DFT-PBE predicts that AlGa2GdO6 (Cm) (external pressure of 3 GPa) has a theoretical density of 5.630 g/cc, an avg. NN distance rNN of 1.887 Å and a mean bond length between the Gd site and its 6 nearest neighbours of 2.305 Å.